Calculated properties

- wurtzite gallium nitride (space group P63mc, #186), sulfur at the nitrogen position paired with lithium at the gallium position, charge +1, spin 1, about Cs symmetry, nucleus: Li with 3 N at 1.88 to 2.13 Å, 1 S at 2.29 Å and 1 Ga at 2.69 Å, part of the defect, 2.12 Å from the atom with the most spin: r2SCAN on HSE06 geometries (remark: rough, as it's sensitive to the k-mesh) isotropic ⁷Li hyperfine coupling a 4.11 MHz, axial ⁷Li hyperfine coupling b (A∥ = a + 2b) 1.81 MHz
- HfZrO4 (space group Pc), Ga on Hf's site next to Ta on Hf's site, polar orthorhombic phase, Hf and Zr in alternate (001) planes, charge +1, spin 1/2, about C1 symmetry, nucleus: Zr with 7 O at 2.01 to 2.35 Å, 2.35 Å from the atom with the most spin: HSE06 hybrid DFT (remark: a lower, rearranged state exists; the isotropic part is numerically unsure by about 3 MHz; the isotropic part lacks core polarization) principal ⁹¹Zr hyperfine value (smallest in size) 4.40 MHz, principal ⁹¹Zr hyperfine value (middle in size) 5.30 MHz, principal ⁹¹Zr hyperfine value (largest in size) 5.81 MHz
- hexagonal lanthanum oxide (space group P-3m1, #164), oxygen vacancy paired with silicon at the lanthanum position, charge +2, at a 6-fold site of O, C1 but nearly Cs symmetry, local vibrational mode: the 2nd highest of 4, mainly a stretch of O-Si: r2SCAN meta-GGA share of the mode's kinetic energy (on the defect's Si) 0.47, share of the mode's kinetic energy (on an O 1.65 Å from the defect's Si, the higher in share of 2 such) 0.35, share of the mode's kinetic energy (on an O 1.66 Å from the defect's Si) 0.09, share of the mode's kinetic energy (on an O 1.65 Å from the defect's Si, the lower in share of 2 such) 0.07, angle of the motion from the c axis (for the defect's Si) 89 degrees
- single Ag adatom on Rh(111) with both in-plane lattice constants reduced by 3%: RPBE (remark: the same calculation in r2SCAN+rVV10 missed its lab check on metal adatoms) adsorption energy from the free atom (negative if bound) -1.947 eV
- clean Al(111), ordered monolayer of the carboxylic acid C19H38O2 (R-COOH → RCOO* + ½ H2, R = octadecyl), 3.63 molecules/nm², 1 per cell: optB88-vdW on rev-vdW-DF2 geometries (remark: not checked against measurements; a thicker slab binds a little more weakly) reaction energy per molecule (from the uncoated surface and the gas, negative if favourable) -3.92 eV
- monoclinic zirconia (space group P21/c, #14), carbon at the oxygen position, 3-fold Zr-coordinated O site, mean distance 2.09 Å, total magnetic moment 2 μB for q = +2 and 1 μB for q = +1, metastable configuration for q = +1: HISS (remark: one charge is never the lowest (negative U); the spin is unsure; such values missed their lab check) vertical emission energy if radiative (electron capture at charge +2) 1.37 eV, vertical photoionization energy (electron release from charge +1) 3.65 eV
- protolytic elimination of CH4 from Sn(CH3)4 + HBr to form Sn(CH3)3Br in the gas phase: ωB97X-D3(BJ) Sn-C distance (reacting bond in the first reactant) 2.14 Å, Sn-C Mayer bond order (reacting bond in the first reactant) 1.02, Hirshfeld charge on the Sn in the first reactant 0.52 e, H-Br distance (reacting bond in the second reactant) 1.42 Å, H-Br Mayer bond order (reacting bond in the second reactant) 0.99
- monoclinic arsenic triselenide (space group P21/c, #14), iodine at the selenium position, 4e position, CN = 2 (As), average neighbour distance 2.43 Å: DD-RSH-CAM (remark: a charge may not be stable; this method missed its lab check on levels) zero phonon line (hole capture at charge 0) 1.23 eV, relaxation energy (hole capture at charge 0) 0.44 eV, mean phonon energy (hole capture at charge 0) 11 meV, lower bound on the Huang Rhys factor (hole capture at charge 0) 39.8, classical barrier to nonradiative capture (hole capture at charge 0) 0.35 eV, emission peak if radiative (hole capture at charge 0) 0.79 eV
- α-quartz silica (space group P3221, #154), sodium interstitial paired with sulfur at the oxygen position, charge 0, spin 1/2, about C1 symmetry, nucleus: Si with 4 O at 1.59 to 1.62 Å, 3.14 Å from the atom with the most spin: PBEsol on HSE06 geometries (remark: the isotropic part lacks core polarization) isotropic ²⁹Si hyperfine coupling a -52.8 MHz, axial ²⁹Si hyperfine coupling b (A∥ = a + 2b) -2.73 MHz
- elementary step CH2C(N)NC* → CH2CN* + CN* on RuAl(110) with mixed Al/Ru termination: r2SCAN+rVV10//rev-vdW-DF2 (remark: not checked against measurements; the slab's lower magnetic state isn't used) reaction energy (each species adsorbed separately) -0.19 eV
- α-alumina, fluorine at the oxygen position paired with calcium at the aluminum position, charge +1, spin 1/2, about C1 symmetry, nucleus: O with 3 Al at 1.86 to 1.95 Å, 1 O at 2.12 Å and 1 Ca at 2.13 Å, 2.12 Å from the atom with the most spin: HSE06 hybrid DFT principal ¹⁷O hyperfine value (smallest in size) 1.75 MHz, principal ¹⁷O hyperfine value (middle in size) 2.30 MHz, principal ¹⁷O hyperfine value (largest in size) -213 MHz, core-polarization part of the isotropic ¹⁷O hyperfine coupling 59.8 MHz
- Si(100)-(2×1), with one H on each dimer atom, reaction Si-H* + Pt(acac)2 → Si-Pt(acac)* + Hacac (ligand exchange on a hydrogen-ended surface), 1.18 nm² cell: transition-state theory on rev-vdW-DF2//r2SCAN+rVV10 (remark: not checked against measurements; a higher saddle may lie on the way; crowded by its periodic images) log10 of the rate constant of crossing the barrier in s⁻¹ (from the adsorbed state, 100 °C) -1.4, log10 of the rate constant of crossing the barrier in s⁻¹ (from the adsorbed state, 200 °C) 1.6, log10 of the rate constant of crossing the barrier in s⁻¹ (from the adsorbed state, 300 °C) 3.6, log10 of the rate constant of crossing the barrier in s⁻¹ (from the adsorbed state, 400 °C) 5.0
- migration of the P atom deeper into Pd at its (111) surface, 1.7 P nm⁻², initial state: lowest-energy site ≤ 2.15 Å deep, final state: lowest-energy site 2.15–4.3 Å deep: r2SCAN+rVV10 on rescaled rev-vdW-DF2 geometries (remark: not checked against measurements) overall barrier (without zero-point energy) 3.36 eV
- amorphous multicomponent oxide with In, Ga and Zn cations in a mole ratio of 2:1:3, Zn atom (bonded to 3 O; to 4 O without the defect; 2.72 Å from the defect) at an O vacancy (charge +2; the missing O was bonded to 2 In and 2 Zn; nearest metals In at 2.3 Å, In at 2.6 Å, Zn at 2.7 Å, Zn at 3.0 Å and Zn at 3.1 Å): HSE06 on r2SCAN geometries (remark: such values missed their lab check; a learned potential made the glass) quadrupole coupling C_Q of ⁶⁷Zn 50.7 MHz
- Sn substituting for Co at the Σ11 (113)[1-10] symmetric tilt grain boundary in fluorite CoSi2, 1.07 solute atoms per nm²: RPBE (remark: not checked against measurements) segregation energy from the same sort of site in bulk CoSi2 (negative if bound) (most stable site) -0.77 eV
- aluminum fluoride, Al PKA, α-AlF3, 6 F neighbours, 176-atom supercell at 0 K, PKA direction [-0.73 1 -0.27 0.68], 43° from the closest bond direction, impact parameter 0.8 Å with the F atom 3.6 Å ahead, single trajectory at E_PKA = 29.7 eV: r2SCAN molecular dynamics time of the highest potential energy 58.0 fs, distance of the struck atom from its site (at the highest potential energy) 3.61 Å, closest Al-Al approach in the cell 2.28 Å, closest Al-F approach in the cell 1.36 Å, closest F-F approach in the cell 1.98 Å
- Al- and Ta-codoped o-HfO2 (Pca2₁), Al at 6.25% and Ta at 6.25% of the cation sublattice, 0% biaxial strain relative to the polar phase's (001) plane, lowest-energy orientation for this phase, one Hf28Al2Ta2O64 SQS cell: r2SCAN+rVV10 mean Bader charge of Al 2.60 e, mean Bader charge of Hf 2.73 e, mean Bader charge of Ta 3.04 e, mean Bader charge of O -1.37 e
- reaction CoCp(CO)2* → CoCp(CO)* + CO* on Co/Si-terminated CoSi(100) precovered with 2.6 N(CH3)2 per nm², A = 1.56 nm²: harmonic transition-state theory on RPBE//rev-vdW-DF2 (remark: no saddle, as the path falls straight to the products; may be too fast, as any rise to the separated fragments isn't counted) log10 of the reaction probability per collision from the gas (300 °C, if the layer doesn't block it) -12.2
- gallium zinc oxide (amorphous, 5 Ga per 1 Zn), O atom (neighbours Ga at 1.82 Å (which has 4 O), Ga at 1.86 Å (4 O), Zn at 2.03 Å (4 O)), quenched, defect-free, sample ID 8, 1 eV broadening applied, energy calibrant: measured ZnO peak: r2SCAN with a full core hole (remark: not checked against measurements; a learned potential made the glass) peak cross-section of the O K-edge absorption (1st of 4 peaks) 1.05 Mb, peak cross-section of the O K-edge absorption (2nd of 4 peaks) 1.09 Mb, peak cross-section of the O K-edge absorption (3rd of 4 peaks) 0.77 Mb, peak cross-section of the O K-edge absorption (4th of 4 peaks) 0.39 Mb
- vacancy-compensated Nd-doped Pca2₁ ZrO2, Nd on 6.25% of cation sites and vacancies on 1.56% of O sites, single-domain (001) epitaxial film at -2% in-plane biaxial strain, single Zr30Nd2O63 SQS, 1 ∥ long axis, 3 ∥ polarization defined relative to the fluorite phase: DFT-LDA (remark: not checked against measurements) elastic constant C11 418 GPa, elastic constant C22 368 GPa, elastic constant C33 391 GPa, elastic constant C23 142 GPa, elastic constant C13 149 GPa, elastic constant C12 195 GPa
- O-site N near the boundary between SiO2 and polar-face 4H-SiC, depth 0.9 Å from interface 1 into amorphous SiO2, 4H-SiC Si face (0001), site bonded to 2 Si: r2SCAN meta-GGA (remark: one site in one model; its rebonding leaves an atom further out short of a bond; the same calculation in HSE06 missed its lab check) effective correlation energy U (charge 0) 1.26 eV
- divanadium nitride (space group P-31m, #162), chromium interstitial: optB86b-vdW on r2SCAN geometries (remark: not checked against measurements) solution energy (against bulk Cr) 4.29 eV
- silicon carbide (space group P63mc, #186), Mg_Si at the Si core of the basal-plane 30° Shockley partial dislocation, 4H polytype, Burgers vector 1/3⟨1-100⟩, line along ⟨11-20⟩, glide plane (0001), core structure: glide set, with its core atoms paired along the line, one defect per 12.3 Å of line: dielectric-dependent r2SCAN hybrid on r2SCAN geometries (remark: the same calculation in r2SCAN missed its lab check in Si) binding energy to the dislocation (positive if they attract, Fermi level at mid-gap, charge 0 at the core and -2 in the bulk) 1.44 eV
- Si2H6* dissociation to SiH3SiH2* + H* on the (110) face of Si-terminated Mo3Si carrying 3.7 PF3 per nm², A = 1.35 nm²: rev-vdW-DF2 (remark: this method missed its lab check on clean surfaces' barriers; the layer rearranges into a higher form than its reference, and a lower one may exist) activation barrier from the adsorbed reactant 0.12 eV, reverse activation barrier from the separately adsorbed products 0.67 eV, energy of the transition state relative to the gas-phase reactant -0.81 eV, energy of the transition state less that on the clean surface, both relative to the gas 0.58 eV
- single Ni adatom on Ru(0001) with both in-plane lattice constants reduced by 1.5%: r2SCAN+rVV10 (remark: not checked against measurements) hopping diffusion barrier in the easiest direction 0.229 eV
- SiHCl2* on Si-terminated TaSi2(10-12) precovered by CH3* at 7.9 nm⁻², A = 1.53 nm²: RPBE//rev-vdW-DF2 (remark: the same calculation in rev-vdW-DF2 missed its lab check on clean surfaces; the surface itself rearranges; the layer rearranges into a higher form than its reference, and a lower one may exist; an adsorbed state may be short-lived; the layer has a lower arrangement that the search missed) formation energy (against HCl(g), SiH4(g) and H2(g)) -0.03 eV, change in adsorption energy from the clean surface (positive if weaker) 1.48 eV
- rhombohedral (R3m) InGaZnO4 in which 4% of the Ga is replaced by Ta ([Ta] = 4.9×10²⁰ cm⁻³), Ga and Zn on separate crystal planes, periodically arranged neutral dopants, cell fixed to the undoped r2SCAN one, spin-orbit interaction omitted: TASK on r2SCAN geometries (remark: the same calculation in HSE06 missed its lab check) Fermi level above the valence band edge 3.674 eV, rise of the absorption edge 1.012 eV, optical effective mass of the electrons 0.423 m_e, unscreened plasma energy 1.79 eV
- InP (110) surface, otherwise clean, reaction CH3* + H* → CH4(g) (recombinative desorption) at two bonded surface atoms (In-CH3 and P-H), surface supercell of 1.47 nm²: r2SCAN+rVV10 zero-point correction to the activation barrier -0.09 eV, zero-point correction to the reaction energy (to the separated products) 0.03 eV
- tantalum phosphide (space group I41md, #109), freestanding 1.14-nm-thick (001)-oriented thin film, asymmetric slab of 8 atomic layers, ordered O adlayer (9 atoms/nm²) on the Ta-terminated top surface, 300 K, transport along the higher-conductivity in-plane <100> direction: PBEsol + non-self-consistent spin-orbit coupling on rescaled r2SCAN geometries (remark: not checked against measurements) ballistic conductance per width 4.75 G₀/nm, ballistic conductance per cross-sectional area 0.325 ×10¹⁵ S/m², ratio to the bulk's ballistic conductance per area 9.09, ratio to the bulk's conductivity (at the same constant relaxation time) 11.2
- indium zinc oxide (amorphous, 2 In per 1 Zn), O atom (bonded to 2 In and 2 Zn; 2.81 Å from the defect) at interstitial H (charge -1; as H on metal; nearest metals In at 1.8 Å, In at 1.8 Å, In at 3.2 Å, In at 3.5 Å and In at 3.6 Å): HSE06 on r2SCAN geometries (remark: such values missed their lab check; a learned potential made the glass; usually not the lowest form at this charge; includes a lasting rearrangement of the glass) quadrupole coupling C_Q of ¹⁷O 3.85 MHz
- rock salt AlN with Zn on 12.5% of the cation sites and Sn on 12.5% of the cation sites, stress-free, one quasi-random Al36Zn6Sn6N48 cell: DFT-LDA (remark: the same calculation in HSE06 missed its lab check) calculated band gap (counting any defect levels) 2.31 eV
- indium gallium oxide (amorphous, 3 In per 1 Ga), O atom (bonded to 2 In and 2 Ga at 1.88 to 2.29 Å), quenched sample no. 6, free of defects: HSE06 on r2SCAN geometries (remark: such values missed their lab check; a learned potential made the glass; the sign means little, as η is near 1) quadrupole coupling C_Q of ¹⁷O -2.76 MHz